DFT results

At the detailed balance with unit sticking on rev-vdW-DF2 level, CH3C(CH2)CH3 adsorbed on Mo(111) (remark: this method missed its lab check on binding energies) shows a log10 k$_{des}$ (s⁻¹) at 200 °C of 2.6, a log10 k$_{des}$ (s⁻¹) at 300 °C of 5.2 and a log10 k$_{des}$ (s⁻¹) at 400 °C of 7.0. At the detailed balance with unit sticking on optB88-vdW//rev-vdW-DF2 level, Ru(10$\bar{1}$5) with adsorbed HCOOH (remark: the same calculation in rev-vdW-DF2 missed its lab check on binding energies; some starts fell apart, so it may be short-lived) shows a log10 k$_{des}$ (s⁻¹) at 200 °C of 3.9, a log10 k$_{des}$ (s⁻¹) at 300 °C of 6.2 and a log10 k$_{des}$ (s⁻¹) at 400 °C of 7.7.